compound	case	method	remark	result
SiH₄* + Cl* → SiH₃* + HCl* over Rh(111) at an Cl precoverage of 4.0 per nm²	A = 1.01 nm²	RPBE//rev-vdW-DF2	an adsorbed state may be short-lived; it may split as it lands; the saddle has no imaginary mode on a rigid slab; a lower path, on which other bonds change too, may exist; DFT didn't follow the whole path	activation barrier with respect to the separately adsorbed reactants 0.17 eV
cyclo[CCHCHCHCHCH](ads) + O(ads) → cyclo[CCCHCHCHCH](ads) + OH(ads) on Ru(101̄5)	-	rev-vdW-DF2	this method missed its lab check	activation barrier with respect to the separately adsorbed reactants 1.66 eV
NH₃* + Br* → NH₂* + HBr* over Mo(110) at an Br precoverage of 6.2 per nm²	A = 1.12 nm²	r²SCAN+rVV10//rev-vdW-DF2	the same calculation in rev-vdW-DF2 missed its lab check on clean surfaces' barriers; the barrier may be too high, as the path starts above the reactants' lowest state	activation barrier with respect to the separately adsorbed reactants 2.33 eV; transition-state energy relative to the separately adsorbed products 0.57 eV
the reaction Al(CH3CH(CH2)CH3)3I* + TiI3* → Al(CH3CH(CH2)CH3)2I* + Ti(CH3CH(CH2)CH3)I3* on Al-terminated γ-TiAl(110)	-	optB88-vdW//rev-vdW-DF2	the same calculation in rev-vdW-DF2 missed its lab check	activation barrier with respect to the separately adsorbed reactants 1.13 eV